Computed values

formula	system	method	remark	result
rutile TiO2 supercell (8 formula units) with 1 Al substituting for Ti and 1 Cl for O	lowest-energy config. found, stress = 0, SG Cm	GGA-PBEsol	not checked against measurements	lowest Γ-point optical phonon frequency (24-atom cell, no LO-TO splitting) 62 1/cm; highest Γ-point optical phonon frequency (24-atom cell, without LO-TO splitting) 790 1/cm
AlN(10-10), with one F on each top Al and one H on each top N, after replacing 3.2 N per nm² by 3 F each	reaction N(surface) + 3 HF(g) → 3 F(surface) + NH3(g), surface area of 0.93 nm² per cell	HSE06//r2SCAN+rVV10	not checked against measurements; a rebuilt layer, which a real surface needn't reach	cumulative average reaction energy up to this coverage, starting from zero -2.34 eV; incremental reaction energy, averaged from 2.2 per nm² up to this coverage -2.92 eV